One impact of a neutral 35 eV Ar atom on amorphous SiO2 surface with a free OH density of 1.4 nm⁻² (impacting along the normal, with in-plane distances of 0.34 Å from O (0.6 Å below the surface top) and 1.46 Å from Si (1.2 Å below the surface top), at 0 K) was studied in r²SCAN molecular dynamics (remark: not checked against measurements; one trajectory, not a mean; a learned potential made the glass), where its relaxed depth of the Ar that stays (below the host's highest atom, negative above it) equals 1.0 Å, its distance from the Ar that stays to the nearest H atom (after relaxing) equals 2.57 Å, its number of the slab's bonds left broken (between the atoms that remain, after relaxing) equals 1 and its number of new bonds in the slab (between the atoms that remain, after relaxing) equals 3.